Formula	System	Method	Remark	Result
CH4 adsorbed on an amorphous Si3N4 surface carrying 4.3 NH2 and 4.3 NH groups per nm²	0.86 intact molecules per nm²	HSE06-D3//r2SCAN+rVV10	not checked against measurements; one small patch, and a learned potential made the glass; the surface is metastable, as it has a lower form	ΔE_ads (negative means binding) -0.22 eV
atomic F adsorbed on fluorinated monoclinic HfO2(001), with 7.6 bridging F per nm²	adsorbate loading of 0.95 per nm²	rev-vdW-DF2//r2SCAN+rVV10	not checked against measurements; one of several forms of this termination; the surface is metastable, as it has a lower form	ΔE_ads (negative means binding) -2.34 eV; binding energy relative to ½ F2 (negative = more stable than ½ F2) -1.16 eV
Al(CH3)I2/Mo(110)	-	r2SCAN+rVV10//rev-vdW-DF2	the same calculation in rev-vdW-DF2 missed its lab check; a bond is so stretched that an adsorbate may be little more than its pieces; a pose with a barely broken bond is lower; some starts fell apart, so it may be short-lived	binding energy to the surface (negative if bound) -4.55 eV; ΔE_form (ref. Al(s), CH4(g), HI(g), H2(g)) -5.87 eV
H2O2 adsorbed on 4H-SiC(0001), with one H on each top Si atom	coverage 1.02 per nm², intact	ωB97M-V//r2SCAN+rVV10	not checked against measurements; at best metastable, as a reacted form is lower in r2SCAN+rVV10	ΔE_ads (negative means binding) -0.17 eV
1,2,4-triazole adsorbed on amorphous Al2O3 with 7.2 OH per nm²	0.90 intact molecules per nm²	r2SCAN+rVV10	not checked against measurements; one small patch, and a learned potential made the glass; the surface is metastable, as it has a lower form	ΔE_ads (negative means binding) -1.55 eV
SiMeCl3 adsorbed on hydroxylated anatase TiO2(001), with 4.7 terminal OH per nm²	0.78 intact molecules per nm²	RPBE-D3//r2SCAN+rVV10	not checked against measurements; the real surface's reconstruction is left out	ΔE_ads (negative means binding) -0.28 eV
MeNH2 adsorbed on α-cristobalite SiO2(101) with 2.4 OSiMe3 and 2.4 OH per nm²	coverage 0.61 per nm², intact	RPA@PBEsol//r2SCAN+rVV10	not checked against measurements; distant slab atoms move, so it may depend on the cell's size; one of several forms of this termination	ΔE_ads (negative means binding) -0.63 eV
HBr at the CH3-terminated Si(111) surface, one CH3 per topmost Si	0.87 intact molecules per nm²	ωB97M-V//r2SCAN+rVV10	not checked against measurements	ΔE_ads (negative means binding) -0.14 eV